Calculated properties

| formula | symmetry | system | functional | remark | result |
|---|---|---|---|---|---|
| low-cristobalite SiO2 (101) facet carrying trimethylsilyloxy groups at 2.4/nm² and OH at 2.4/nm² | - | O atom (in Cl2OS; bonded to S, and to Si of the surface) of reacted SOCl2 (turned into CH3Cl2OS (with CH3 from the slab, on Si)), surface coverage 0.61 nm⁻² | r²SCAN ΔSCF on r²SCAN+rVV10 geometries | its lab check passed, but had no case like this; one of several forms of this termination; other products may be lower | O 1s binding energy (referenced to the vacuum level of the adsorbate-free surface, calibrated to one measured line) 536.60 eV; ΔEB(O 1s) relative to the substrate line -0.67 eV; ΔBE_initial(O 1s) vs. substrate peak 0.27 eV; final-state component of the O 1s CLS (referenced to the substrate line) -0.94 eV |
| single adsorbed cobalt atom on (111)-oriented gold strained 3% in biaxial tension | - | - | transition-state theory on RPBE with r²SCAN+rVV10's prefactor | not checked against measurements; only a scale, as the barrier is under 3 kT | hopping rate per path in the easiest direction at 25 °C 2.1e+11 s⁻¹; hopping rate per path in the easiest direction at 100 °C 3.7e+11 s⁻¹; hopping rate per path in the easiest direction at 250 °C 7e+11 s⁻¹; hopping rate per path in the easiest direction at 400 °C 9.9e+11 s⁻¹ |
| amorphous In-Ga-Zn-O (In:Ga:Zn = 1:3:2) | - | In atom (with a share of the trapped electrons; neighbours O at 2.15, 2.16 and 2.35 Å; nearest metal Ga at 2.74 Å; 1.79 Å from the defect) at an O vacancy (charge 0; the missing O was bonded to 1 In and 2 Ga; nearest metals Ga at 1.8 Å, In at 1.8 Å, Ga at 2.8 Å, Ga at 3.3 Å and Zn at 3.3 Å) | HSE06 ΔSCF on r²SCAN geometries | not checked against measurements; a learned potential made the glass | In 3d core-level binding energy shift relative to the In average in the defect-free film -0.30 eV |
| rutile SnO2 | P42/mnm | Zn on Sn's site, charge -1, spin 1/2, about Cs symmetry, nucleus: Sn with 6 O at 1.99 to 2.16 Å, 2.16 Å from the atom with the most spin | DD-PBE0 on HSE06 geometries | the isotropic part lacks core polarization | a_iso(¹¹⁹Sn) 115 MHz; anisotropic ¹¹⁹Sn hyperfine coupling constant b (A∥ = a + 2b) 6.16 MHz |